First-principles data

1. amorphous InGaZnO4 with a low mass density of 5.53 g cm⁻³, In atom (bonded to 6 O; 2.72 Å from the defect) at interstitial H (charge +1; as a hydroxyl; nearest metals Ga at 2.4 Å, In at 2.7 Å, Ga at 2.8 Å, Zn at 2.9 Å and Ga at 2.9 Å): LAK on r²SCAN geometries (remark: such values missed their lab check, which had only other elements; a learned potential made the glass; the sign means little, as η is near 1) quadrupole coupling C_Q of ¹¹⁵In 134 MHz